## MnPt8 intermetallic in I4/mmm, tetragonal, +6.75% shear, axes [100] and [001]
v2-sregTM results
N(E) within ~0.2 eV of EF: 1.104 states/eV per atom
spin polarization near the Fermi level: 20.72 %
maximum site-projected spin moment: 3.767 μ_B

## lithium radium tin selenide Li2RaSnSe4 in I-42m, tetragonal
PBEsol+SOC results
remark: doubtful: it includes the strain energy of another functional's geometry
formation energy: -1.14 eV/atom

## barium strontium antimonide BaSr2Sb2 in P-3m1, trigonal
PBEsol results
remark: doubtful: it relaxed to a cell whose proportions differ from the given one's by over 8%
average electronic part of the relative permittivity: 9.998
zero-frequency electronic refractive index (directional average): 3.162

## calcium lutetium gallium silicide CaLuGaSi in Amm2, orthorhombic
PBEsol results
minimum optical phonon frequency ω_min at the Γ point (imaginary modes negative): 102.3 cm-1
electron-phonon coupling strength λ: 0.438
electronic mean free path at T = 300 K: 3.760 nm